Simulation summary

With r2SCAN + T-matrix and Boltzmann transport, we obtain for W on In's site in ZnInGaO4 (space group R3m) (ordered model, charge +3, no free-carrier scattering, 1e20 defects/cm³, averaged over directions) (remark: this method missed its lab check on dopants that give free carriers; the defect's scattering is probably a little low; the change in the bonds probably reaches beyond the atoms calculated; the real, disordered material conducts heat much less well; probably a little high, from the phonon mesh) a reduction of the lattice thermal conductivity at 300 K of 34 % and an added thermal resistivity at 300 K of 21 m K/kW. With HSE06 (partly with r2SCAN force constants) + T-matrix and Boltzmann transport, we obtain for interstitial Na in zinc-blende BP (space group F-43m) (charge +1, no free-carrier scattering, 1e20 defects/cm³) (remark: the same calculation in r2SCAN missed its lab check on dopants that give free carriers) a reduction of the lattice thermal conductivity at 300 K of 51 % and an added thermal resistivity at 300 K of 1.9 m K/kW. Calculations on F on As's site in zinc-blende InAs (space group F-43m) (neutral, F relaxed off the site, like an interstitial beside a vacancy, 1e20 defects/cm³) with r2SCAN + T-matrix and Boltzmann transport (remark: this method missed its lab check; the host's gap nearly or wholly closes in this functional; rough, as a distortion around the defect is nearly unstable) yield a reduction of the lattice thermal conductivity at 300 K of 63 % and an added thermal resistivity at 300 K of 71 m K/kW. Calculations on V_Ga in beta-Ga2O3 (space group C2/m) (octahedrally coordinated Ga site, q = -3, defect density 1e20 cm⁻³, without phonon-carrier scattering, orientation-averaged) with PBEsol (partly with r2SCAN force constants) + T-matrix and Boltzmann transport (remark: the same calculation in r2SCAN missed its lab check on dopants that give free carriers; the defect's scattering is probably a little low; probably a little high, from the phonon mesh; a lower structure may have been missed; this charge state may not be the stable one) yield a reduction of the lattice thermal conductivity at 300 K of 26 % and an added thermal resistivity at 300 K of 21 m K/kW. Calculations on a beryllium dopant on a carbon site (Be_C) in 4H-CSi (4H, C(k) site, q = -2, defect concentration 1×10²⁰ cm⁻³, free-carrier scattering neglected, directionally averaged) with PBEsol (partly with r2SCAN force constants) + T-matrix and Boltzmann transport (remark: the same calculation in r2SCAN missed its lab check on dopants that give free carriers; the defect's scattering is probably a little low; the change in the bonds probably reaches beyond the atoms calculated) yield a reduction of the lattice thermal conductivity at 300 K of 41 % and an added thermal resistivity at 300 K of 1.6 m K/kW. With r2SCAN + T-matrix and Boltzmann transport, we obtain for hydrogen in an interstitial position (H_i) in zinc-blende AlP (1E20 defects/cc, defect charge +1, free-carrier scattering off) (remark: this method missed its lab check on dopants that give free carriers; the defect's scattering is probably a little low; rough, as an atom is too loosely held to be harmonic) a reduction of the lattice thermal conductivity at 300 K of 63 % and an added thermal resistivity at 300 K of 16 m K/kW. Calculations on a silicon dopant on a hafnium site (Si_Hf) in baddeleyite-type HfO2 (neutral, Si relaxed off-center, defect concentration 1 × 10²⁰ cm⁻³, directionally averaged) with PBEsol (partly with r2SCAN force constants) + T-matrix and Boltzmann transport (remark: the same calculation in r2SCAN missed its lab check; the host's anharmonic force constants fit less well than usual; rough, as an atom is too loosely held to be harmonic) yield a reduction of the lattice thermal conductivity at 300 K of 43 % and an added thermal resistivity at 300 K of 58 m K/kW. Calculations on a mercury dopant on a gallium site (Hg_Ga) in hexagonal GaN (q = -1, defect density 1×10²⁰ cm⁻³, without phonon-carrier scattering, orientational average) with HSE06 (partly with r2SCAN force constants) + T-matrix and Boltzmann transport (remark: the same calculation in r2SCAN missed its lab check on dopants that give free carriers; the defect's scattering is probably a little low; from a small supercell, whose images affect the defect strongly) yield a reduction of the lattice thermal conductivity at 300 K of 61 % and an added thermal resistivity at 300 K of 6.5 m K/kW. Calculations on Bi on As's site in zinc-blende GaAs (space group F-43m) (neutral, 1e20 defects/cm³) with r2SCAN + T-matrix and Boltzmann transport (remark: this method missed its lab check) yield a reduction of the lattice thermal conductivity at 300 K of 44 % and an added thermal resistivity at 300 K of 18 m K/kW. With r2SCAN + T-matrix and Boltzmann transport, we obtain for interstitial Fe in cubic BAs (space group F-43m) (neutral, 2 unpaired electrons, 1e20 defects/cm³) (remark: this method missed its lab check; leaves out scattering by the defect's spin or reorientation) a reduction of the lattice thermal conductivity at 300 K of 90 % and an added thermal resistivity at 300 K of 6.3 m K/kW. Calculations on hydrogen in an interstitial position (H_i) in zinc-blende AlAs (1E20 defects/cc, defect charge -1, free-carrier scattering off) with r2SCAN + T-matrix and Boltzmann transport (remark: this method missed its lab check on dopants that give free carriers; the defect's scattering is probably a little low) yield a reduction of the lattice thermal conductivity at 300 K of 56 % and an added thermal resistivity at 300 K of 13 m K/kW. Calculations on a vacancy on O's site in rutile SnO2 (space group P42/mnm) (neutral, 1e20 defects/cm³, averaged over directions) with HSE06 (partly with r2SCAN force constants) + T-matrix and Boltzmann transport (remark: the same calculation in r2SCAN missed its lab check; a lower structure may have been missed; this charge state may not be the stable one) yield a reduction of the lattice thermal conductivity at 300 K of 40 % and an added thermal resistivity at 300 K of 14 m K/kW. With r2SCAN + T-matrix and Boltzmann transport, we obtain for a ruthenium dopant on a boron site (Ru_B) in BN (space group F-43m) (1E20 defects/cc, defect charge +1, free-carrier scattering off) (remark: this method missed its lab check on dopants that give free carriers; the defect's scattering is probably a little low) a reduction of the lattice thermal conductivity at 300 K of 58 % and an added thermal resistivity at 300 K of 1.7 m K/kW. Calculations on a tantalum dopant on a gallium site (Ta_Ga) in zinc-blende GaP (neutral defect with 2 unpaired electrons, concentration 1 × 10²⁰ cm⁻³) with r2SCAN + T-matrix and Boltzmann transport (remark: this method missed its lab check; leaves out scattering by the defect's spin or reorientation) yield a reduction of the lattice thermal conductivity at 300 K of 65 % and an added thermal resistivity at 300 K of 18 m K/kW. With HSE06 (partly with r2SCAN force constants) + T-matrix and Boltzmann transport, we obtain for a substitutional nitrogen atom (N_C) in C (space group Fd-3m) (1E20 defects/cc, defect charge +1, free-carrier scattering off) (remark: the same calculation in r2SCAN missed its lab check on dopants that give free carriers) a reduction of the lattice thermal conductivity at 300 K of 17 % and an added thermal resistivity at 300 K of 0.081 m K/kW. With HSE06 (partly with r2SCAN force constants) + T-matrix and Boltzmann transport, we obtain for interstitial Mg in α-Al2O3 (space group R-3c) (charge +2, no free-carrier scattering, 1e20 defects/cm³, averaged over directions) (remark: the same calculation in r2SCAN missed its lab check on dopants that give free carriers; the defect's scattering is probably a little low) a reduction of the lattice thermal conductivity at 300 K of 18 % and an added thermal resistivity at 300 K of 5.8 m K/kW. Calculations on nitrogen in an interstitial position (N_i) in diamond cubic Si (space group Fd-3m) (charge-neutral paramagnetic centers with 1 unpaired electron, N_def = 1×10^20 cm^-3) with PBEsol (partly with r2SCAN force constants) + T-matrix and Boltzmann transport (remark: the same calculation in r2SCAN missed its lab check; leaves out scattering by the defect's spin or reorientation; from a small supercell, whose images affect the defect strongly) yield a reduction of the lattice thermal conductivity at 300 K of 43 % and an added thermal resistivity at 300 K of 5.8 m K/kW. With HSE06 (partly with r2SCAN force constants) + T-matrix and Boltzmann transport, we obtain for a gold dopant on a magnesium site (Au_Mg) in periclase (MgO) (1 × 10^20 defects per cm^3, each with charge +1 and 2 unpaired electrons, no phonon scattering by free carriers) (remark: the same calculation in r2SCAN missed its lab check on dopants that give free carriers; the defect's scattering is probably a little low; leaves out scattering by the defect's spin or reorientation) a reduction of the lattice thermal conductivity at 300 K of 32 % and an added thermal resistivity at 300 K of 8.4 m K/kW. With PBEsol (partly with r2SCAN force constants) + T-matrix and Boltzmann transport, we obtain for a substitutional tungsten atom (W_Ge) in diamond-cubic Ge (neutral defect with 2 unpaired electrons, concentration 1 × 10²⁰ cm⁻³) (remark: the same calculation in r2SCAN missed its lab check; leaves out scattering by the defect's spin or reorientation; from a small supercell, whose images affect the defect strongly; the host's gap nearly or wholly closes in this functional) a reduction of the lattice thermal conductivity at 300 K of 42 % and an added thermal resistivity at 300 K of 15 m K/kW. Calculations on a zinc dopant on a beryllium site (Zn_Be) in wurtzite BeO (space group P6_3mc) (isotropic average, with 1e20 neutral defects per cm³) with PBEsol (partly with r2SCAN force constants) + T-matrix and Boltzmann transport (remark: the same calculation in r2SCAN missed its lab check) yield a reduction of the lattice thermal conductivity at 300 K of 52 % and an added thermal resistivity at 300 K of 2.9 m K/kW. With HSE06 (partly with r2SCAN force constants) + T-matrix and Boltzmann transport, we obtain for Y on Zn's site in wurtzite ZnO (space group P63mc) (charge +1, no free-carrier scattering, 1e20 defects/cm³, averaged over directions) (remark: the same calculation in r2SCAN missed its lab check on dopants that give free carriers; the defect's scattering is probably a little low) a reduction of the lattice thermal conductivity at 300 K of 34 % and an added thermal resistivity at 300 K of 9.4 m K/kW. Calculations on a rhenium dopant on an aluminum site (Re_Al) in wurtzite AlN (space group P6_3mc) (charge state +2, 2 unpaired electrons, free-carrier scattering neglected, defect concentration 1 × 10²⁰ cm⁻³, directionally averaged) with PBEsol (partly with r2SCAN force constants) + T-matrix and Boltzmann transport (remark: the same calculation in r2SCAN missed its lab check on dopants that give free carriers; the defect's scattering is probably a little low; leaves out scattering by the defect's spin or reorientation) yield a reduction of the lattice thermal conductivity at 300 K of 71 % and an added thermal resistivity at 300 K of 7.8 m K/kW. With HSE06 (partly with r2SCAN force constants) + T-matrix and Boltzmann transport, we obtain for Ge on P's site in zinc-blende InP (space group F-43m) (charge -1, no free-carrier scattering, 1e20 defects/cm³) (remark: the same calculation in r2SCAN missed its lab check on dopants that give free carriers; the defect's scattering is probably a little low) a reduction of the lattice thermal conductivity at 300 K of 42 % and an added thermal resistivity at 300 K of 10 m K/kW. With r2SCAN + T-matrix and Boltzmann transport, we obtain for F on O's site in monoclinic ZrO2 (space group P21/c) (threefold O site, charge +1, no free-carrier scattering, 1e20 defects/cm³, averaged over directions) (remark: this method missed its lab check on dopants that give free carriers; the defect's scattering is probably a little low; the host's anharmonic force constants fit less well than usual) a reduction of the lattice thermal conductivity at 300 K of 3.3 % and an added thermal resistivity at 300 K of 3.2 m K/kW.